t-Te, B at an interstitial site (Bᵢ) by HSE (remark: an unsure finite-size correction; a lower state may be missing; a charge may not be stable; this method missed its lab check on levels) → ZPL energy for electron capture by the +1 charge state 0.33 eV, relaxation energy for electron capture in charge state +1 0.13 eV, avg. phonon energy (e⁻ capture at q = +1) 25 meV, classical barrier for nonradiative electron capture in the +1 charge state 0.08 eV, peak emission energy Eem for electron capture at charge +1 (if radiative) 0.20 eV, PL FWHM (300 K, electron capture, initial charge +1) 0.20 eV
cubic Sc2O3 (space group Ia-3), vanadium (V, which isn't a vacancy) on Sc's site, on the 24d site with 6 O neighbours at a mean 2.12 Å by r²SCAN with HSE06 band edges (remark: this method missed its lab check on levels) → ZPL energy for electron capture by the +1 charge state 2.88 eV, relaxation energy for electron capture in charge state +1 1.00 eV, avg. phonon energy (e⁻ capture at q = +1) 74 meV, S (Huang–Rhys, lower bound) for e⁻ capture at q = +1 13.5, classical barrier for nonradiative electron capture in the +1 charge state 0.88 eV, PL FWHM (300 K, electron capture, initial charge +1) 0.68 eV
cubic ZnTe, substitutional Sc on the Zn site (ScZn) by HSE (remark: this method missed its lab check on levels) → E_ZPL (hole capture, initial charge 0) 1.72 eV, Franck-Condon shift dFC for capture of a hole by a center of charge 0 0.16 eV, mean phonon energy Eph for capture of a hole by the 0 charge state 21 meV, Huang–Rhys factor S (lower bound, hole capture, q = 0) 7.9, classical hole capture barrier from the configuration coordinate diagram (initial charge 0) 3.70 eV, peak emission energy Eem for hole capture at charge 0 (if radiative) 1.55 eV
ScAl7N8 (space group Cm), Bi on Sc's site, an ordered alloy by DD-RSH-CAM → ZPL energy for electron capture by the +2 charge state 3.11 eV, relaxation energy for electron capture in charge state +2 0.85 eV, avg. phonon energy (e⁻ capture at q = +2) 88 meV, S (Huang–Rhys, lower bound) for e⁻ capture at q = +2 9.6, classical barrier for nonradiative electron capture in the +2 charge state 1.51 eV, peak emission energy Eem for electron capture at charge +2 (if radiative) 2.26 eV
MgZnSe₂ (space group P4̄m2), substitutional Nb on the Mg site (NbMg), an ordered alloy by r²SCAN+rVV10 with HSE06 band edges → ZPL energy for electron capture by the +2 charge state 2.04 eV, relaxation energy for electron capture in charge state +2 0.33 eV, avg. phonon energy (e⁻ capture at q = +2) 27 meV, S (Huang–Rhys, lower bound) for e⁻ capture at q = +2 12.2, classical barrier for nonradiative electron capture in the +2 charge state 2.25 eV, PL FWHM (300 K, electron capture, initial charge +2) 0.32 eV
MgZn7Se8 (space group F-43m), As on Se's site, an ordered alloy, on the 16e site with 4 Zn neighbours at a mean 2.47 Å by r²SCAN with HSE06 band edges (remark: this method missed its lab check on levels) → ZPL energy for electron capture by the 0 charge state 1.75 eV, relaxation energy for electron capture in charge state 0 0.24 eV, avg. phonon energy (e⁻ capture at q = 0) 25 meV, S (Huang–Rhys, lower bound) for e⁻ capture at q = 0 9.7, classical barrier for nonradiative electron capture in the 0 charge state 2.35 eV, PL FWHM (300 K, electron capture, initial charge 0) 0.27 eV
Zn4SeS3 (space group P-43m), interstitial C, an ordered alloy by DD-RSH-CAM (remark: a lower state may be missing; this method missed its lab check on levels) → ZPL energy for electron capture by the +1 charge state 2.16 eV, relaxation energy for electron capture in charge state +1 0.63 eV, avg. phonon energy (e⁻ capture at q = +1) 60 meV, S (Huang–Rhys, lower bound) for e⁻ capture at q = +1 10.5, classical barrier for nonradiative electron capture in the +1 charge state 0.92 eV, peak emission energy Eem for electron capture at charge +1 (if radiative) 1.53 eV
PZT 50/50 (space group R3m, #160), Er substitutional on Pb, on the 3a site with 9 O neighbours at a mean 2.77 Å by DD-RSH-CAM (remark: this method missed its lab check on levels) → E_ZPL (hole capture, initial charge 0) 3.18 eV, Franck-Condon shift dFC for capture of a hole by a center of charge 0 1.08 eV, mean phonon energy Eph for capture of a hole by the 0 charge state 79 meV, classical hole capture barrier from the configuration coordinate diagram (initial charge 0) 1.01 eV, peak emission energy Eem for hole capture at charge 0 (if radiative) 2.09 eV, luminescence band width at 300 K for capture of a hole by the defect with charge 0 0.72 eV
HfSiO4 (space group I41/amd), vanadium (V, which isn't a vacancy) on Si's site by r²SCAN with HSE06 band edges (remark: this method missed its lab check on levels) → ZPL energy for electron capture by the +1 charge state 3.72 eV, relaxation energy for electron capture in charge state +1 1.11 eV, avg. phonon energy (e⁻ capture at q = +1) 91 meV, S (Huang–Rhys, lower bound) for e⁻ capture at q = +1 12.2, classical barrier for nonradiative electron capture in the +1 charge state 1.53 eV, PL FWHM (300 K, electron capture, initial charge +1) 0.77 eV
ferroelectric LiNbO₃, Pt at an interstitial site (Ptᵢ) by DD-RSH-CAM (remark: a lower state may be missing; a charge may not be stable; the guest may have taken a host atom's site; this method missed its lab check on levels) → E_ZPL (hole capture, initial charge +3) 3.84 eV, Franck-Condon shift dFC for capture of a hole by a center of charge +3 1.92 eV, mean phonon energy Eph for capture of a hole by the +3 charge state 59 meV, Huang–Rhys factor S (lower bound, hole capture, q = +3) 32.6, classical hole capture barrier from the configuration coordinate diagram (initial charge +3) 0.48 eV, peak emission energy Eem for hole capture at charge +3 (if radiative) 1.92 eV
InAl₃As₄ (space group P4̄3m), substitutional Pd on the In site (PdIn), an ordered alloy by DD-RSH-CAM → ZPL energy for electron capture by the 0 charge state 1.38 eV, relaxation energy for electron capture in charge state 0 0.20 eV, avg. phonon energy (e⁻ capture at q = 0) 28 meV, S (Huang–Rhys, lower bound) for e⁻ capture at q = 0 7.0, classical barrier for nonradiative electron capture in the 0 charge state 1.75 eV, peak emission energy Eem for electron capture at charge 0 (if radiative) 1.18 eV
zinc-blende CdTe, P at an interstitial site (Pᵢ) by HSE (remark: a lower state may be missing; a charge may not be stable; this method missed its lab check on levels) → E_ZPL (hole capture, initial charge 0) 0.91 eV, Franck-Condon shift dFC for capture of a hole by a center of charge 0 0.83 eV
ferroelectric LiTaO3 (space group R3c), interstitial Cu by HSE (remark: a lower state may be missing; the guest may have taken a host atom's site; this method missed its lab check on levels) → E_ZPL (hole capture, initial charge +1) 2.99 eV, Franck-Condon shift dFC for capture of a hole by a center of charge +1 1.31 eV, mean phonon energy Eph for capture of a hole by the +1 charge state 54 meV, Huang–Rhys factor S (lower bound, hole capture, q = +1) 24.1, classical hole capture barrier from the configuration coordinate diagram (initial charge +1) 0.55 eV, peak emission energy Eem for hole capture at charge +1 (if radiative) 1.69 eV
tetragonal perovskite BaTiO₃, substitutional Au on the Ti site (AuTi) by DD-RSH-CAM (remark: the perfect host is probably unstable at 0 K) → E_ZPL (hole capture, initial charge -2) 2.31 eV, Franck-Condon shift dFC for capture of a hole by a center of charge -2 1.27 eV, mean phonon energy Eph for capture of a hole by the -2 charge state 75 meV, Huang–Rhys factor S (lower bound, hole capture, q = -2) 16.9, classical hole capture barrier from the configuration coordinate diagram (initial charge -2) 0.22 eV, peak emission energy Eem for hole capture at charge -2 (if radiative) 1.05 eV
ZrSiO4 (space group I41/amd), Ru on Zr's site by HSE → E_ZPL (hole capture, initial charge -2) 4.40 eV, Franck-Condon shift dFC for capture of a hole by a center of charge -2 0.77 eV, mean phonon energy Eph for capture of a hole by the -2 charge state 85 meV, Huang–Rhys factor S (lower bound, hole capture, q = -2) 9.0, classical hole capture barrier from the configuration coordinate diagram (initial charge -2) 4.28 eV, peak emission energy Eem for hole capture at charge -2 (if radiative) 3.63 eV
stibnite Sb2S3 (space group Pnma), interstitial N by r²SCAN+rVV10 with HSE06 band edges (remark: a lower state may be missing) → ZPL energy for electron capture by the +3 charge state 1.11 eV